{"compound": "tetragonal Hg₂TeS", "space_group": "P4̄m2, tetragonal", "method": "PET-OMat-S+D3(BJ) (machine-learned potential)", "energy of mixing from HgTe and HgS in the F-43m structure [meV/atom]": 21.34}